Calculated properties

[r²SCAN] Cs5AgS2 (space group P21/c), (101) surface: E_surf = 0.19 J/m2
[r²SCAN] Mn3MoN4 (space group C2/m): magnetic moment per atom = 0.00 μB/atom
[r²SCAN] Hf2TiN4 (space group Pnma): calculated band gap = 1.20 eV
[r²SCAN+U] Ni3VO4(AsO4) (space group C2/m): mass density = 5.18 g/cc, energy relative to the most stable decomposition products = -2 meV atom⁻¹